Crystal, Space group, System, Theory, Remark, Result
MnFe intermetallic, No. 123, "+2.4% uniaxial strain along [001], other dimensions held", DFT (PBE), doubtful, N(E) within ~0.2 eV of E_F 1.610 states/eV per atom; ⟨v_F⟩ 3.050 10⁵ m/s; strain energy per atom 7.617 meV atom⁻¹; uniaxial stress (tension positive) 9.528 GPa
TiVO4, P-421m, +1.5% uniaxial strain along [110], DFT (PBEsol), -, lattice parameter along the a axis 4.591 Å; c 5.748 Å; ρ_calc 4.464 g/cm^3; mean nearest-neighbour distance 1.878 Å; distance from vanadium to the closest atom in its first coordination shell 1.827 Å; longest V bond length in the first coordination shell 1.984 Å
CGe₃Si₄, No. 215, -1% uniaxial strain along [111], DFT (PBE), -, lattice parameter along the a axis 5.288 Å; ρ_calc 3.845 g/cm^3; mean nearest-neighbour distance 2.160 Å; distance from carbon to the closest atom in its first coordination shell 2.020 Å; longest C bond length in the first coordination shell 2.032 Å; average strain perpendicular to the loading direction 0.181 %
calcium copper phosphide (CaCuP), No. 194, -, DFT-LDA, doubtful, N(E) within ~0.2 eV of E_F 0.101 states/eV per atom
Y2SSe2, P-6m2, -1% biaxial strain in the (0001) plane, PET-OMat-S (machine-learned potential), -, strain energy per atom 3.001 meV atom⁻¹; mean in-plane stress σ_∥ (positive = tensile) -1.631 GPa
MoWAl2N4, P3m1, +1.5% uniaxial strain along [0001], DFT (PBE), -, calculated E_gap 0.0 eV
Ba₂BiMn₂Sb₃, No. 107, -1.5% biaxial strain in the (001) plane, PET-OMat-S (machine-learned potential), -, atomic volume 31 A^3/atom
rock-salt NiO, -, -, r2SCAN meta-GGA, doubtful, N(E) within ~0.2 eV of E_F 0.880 states/eV per atom; ⟨v_F⟩ 4.254 10⁵ m/s
Ge₂Si₂TiZr, No. 22, -, PET-OMat-S (machine-learned potential), -, enthalpy of formation -0.5 eV/atom
zirconium tin carbide (ZrSn₃C₄), No. 215, -, r2SCAN meta-GGA, without LO-TO splitting, highest optical phonon frequency at Γ 701 cm⁻¹
hafnium vanadium nitride (Hf₂VN₃), No. 10, +1.2% biaxial strain in the (001) plane, DFT (PBEsol), -, total magnetic moment per atom 0.2 μB/atom
Pt₂ZnSn intermetallic, No. 216, at 16 GPa, DFT (PBE), -, atomic volume 16 A^3/atom